DFT results

OH-terminated α-cristobalite SiO2(101) with 4.9 single Si-OH groups per nm², band of the antisymmetric N-C stretch of CH3 bonded to N (mixed with the rock of CH3 bonded to N; skeletal bend at HfH bonded to five C, N and O; one mode per cell) at the reacting site after the step O-Hf(C5H5)(NMe2)2* → O-HfH(C5H5)(NMe2)* + MeN=CH2 (earlier: HfCp(NMe2)3 binds at O-H and loses NMe2 as HNMe2), 1.6 nm² supercell by rev-vdW-DF2 (remark: such values missed their lab check in r2SCAN+rVV10; the product may have lower forms) → harm. freq. 1151 cm^-1
Ca2Cu2Ga (space group Immm), r2SCAN structure, axes a < b < c by r2SCAN + SOC → ballistic conductance per unit area across the (001) plane 0.222 ×10¹⁵ S/m², ballistic conductance per unit area across the (100) plane 0.557 ×10¹⁵ S/m², ballistic conductance per unit area across the (010) plane 0.439 ×10¹⁵ S/m², ballistic conductance per unit area across the (110) plane 0.563 ×10¹⁵ S/m², ballistic conductance per unit area across the (101) plane 0.532 ×10¹⁵ S/m², ballistic conductance per unit area across the (011) plane 0.393 ×10¹⁵ S/m²
amorphous indium gallium zinc oxide with an atomic ratio of In:Ga:Zn = 1:1:4, O atom (neighbours In at 2.05 Å (which has 4 O), In at 2.25 Å (6 O), In at 2.27 Å (6 O), Zn at 2.28 Å (4 O); 1.96 Å from the defect) at an O vacancy (charge +2; the missing O was bonded to 1 In and 3 Zn; nearest metals Zn at 1.9 Å, Zn at 2.1 Å, In at 2.2 Å, Zn at 2.5 Å and Zn at 3.6 Å) by r2SCAN with a full core hole (remark: such values missed their lab check; a learned potential made the glass) → shift in the O K-edge absorption threshold with respect to the same atom without the defect -0.99 eV, centre-of-gravity shift of the O K-edge absorption spectrum with respect to the same atom in the defect-free cell -0.81 eV
otherwise H-terminated Si(110), band of the antisymmetric Si-Cl stretch of Cl bonded to Si (one mode per cell) at the reacting site after the step SiH2Cl2(g) → SiHCl2* + H* (at two bonded surface atoms (bare Si and bare Si)), 1.3 nm² supercell by r2SCAN+rVV10 (remark: not checked against measurements; this method's intensities are noisy on Si and Ge, and weak ones by twofold or more; the product may have lower forms) → infrared intensity I_⊥ (per cell, field perpendicular to the surface plane) 0.0 km/mol
the transition state of the gas-phase reaction MoOF4 + SiH(OSiH3)3 → Mo(Si(OSiH3)3)(OH)F4, singlet path; second reactant: a molecular model of a hydride; surface modeled: silica by ωB97X-D3(BJ) → interatomic distance R(H-Si) of the cleaving bond 1.94 angstrom, Mayer bond order (MBO) of the H–Si bond being broken 0.19, Mo···Si separation in the nascent bond 2.73 angstrom, Mayer's bond order for the nascent molybdenum-silicon bond 0.65, H···O separation in the nascent bond 1.25 angstrom, Mayer's bond order for the nascent hydrogen-oxygen bond 0.41
amorphous indium gallium zinc oxide with an atomic ratio of In:Ga:Zn = 1:3:2, Ga atom (bonded to 4 O; 3.96 Å from the defect) at an O vacancy (charge 0; the missing O was bonded to 2 Ga and 1 Zn; nearest metals Ga at 1.5 Å, Ga at 1.8 Å, Zn at 2.7 Å, Ga at 3.4 Å and Zn at 3.5 Å) by LAK on r2SCAN geometries (remark: such values missed their lab check; a learned potential made the glass) → ⁷¹Ga C_Q -24.0 MHz
an adlayer of atomic Ni on Si-terminated NiSi2(111), 1.15 nm² cell by rev-vdW-DF2 (remark: not checked against measurements; the surface itself rearranges; may be far too high, as forms that rebuild the surface were set aside) → E_form per adsorbate (mean, 23.4 nm⁻², μ_Ni = bulk Ni) -0.02 eV
gas-phase reaction ReCp(CO)3 → ReCp(CO)2 + CO by a collision-limit estimate on ωB97M-V//PBE0-D3(BJ) (remark: not checked against measurements) → upper-limit estimate of log10(k_∞ / s⁻¹) at T = 200 °C -12.7, upper-limit estimate of log10(k_∞ / s⁻¹) at T = 300 °C -7.4, upper-limit estimate of log10(k_∞ / s⁻¹) at T = 400 °C -3.7